First-principles data

hexagonal triuranium octoxide by HSE06 hybrid DFT (remark: doubtful: it includes the strain energy of another functional's geometry) => enthalpy of formation -3.40 eV atom⁻¹ [lab value: U3O8 (alpha): formation enthalpy = -3574.8 kJ/mol, or -3.3682 eV/atom (298 K)]
ordered Ga0.625Al0.375As in R3m, R3m site ordering, fraction of unlike pairs = 25% by r2SCAN meta-GGA => enthalpy of formation -0.52 eV atom⁻¹
Li5HCl4 in I4/mmm by DFT (PBEsol) => enthalpy of formation -1.54 eV atom⁻¹
sodium aluminum hydride Na2AlH5 in P4/mmm by DFT (PBEsol) => enthalpy of formation -0.15 eV atom⁻¹
potassium zirconium tantalum oxide K2ZrTaO6 in Fm-3m by HSE06 hybrid DFT => enthalpy of formation -2.56 eV atom⁻¹
barium lead sulfide Ba2PbS3 in P-3m1, P-3m1 site ordering, fraction of unlike pairs = 17% by DFT (PBEsol) => enthalpy of formation -1.60 eV atom⁻¹
magnesium titanium nitride MgTiN2 in R-3m by r2SCAN meta-GGA => enthalpy of formation -1.57 eV atom⁻¹
titanium tungsten chromium nitride TiW2CrN2 in P4mm by r2SCAN meta-GGA => enthalpy of formation -0.68 eV atom⁻¹
As4SeS2 in R-3m by DFT-LDA (remark: doubtful: it includes the strain energy of another functional's geometry) => enthalpy of formation -0.10 eV atom⁻¹
La3Cu2 intermetallic in I4/mmm by r2SCAN meta-GGA => enthalpy of formation -0.10 eV atom⁻¹
Mg2HgS2Te in Cmc2_1 by PET-OMat-S (machine-learned potential) => enthalpy of formation -0.88 eV atom⁻¹
DyInCu3Au intermetallic in R3m by r2SCAN meta-GGA (remark: doubtful: it includes the strain energy of another functional's geometry) => enthalpy of formation -0.38 eV atom⁻¹